Simulation summary

r2SCAN+rVV10 gives the (001) surface of Ba2CuO2Br (Pmmn) an ionization potential (IP) of 3.94 eV.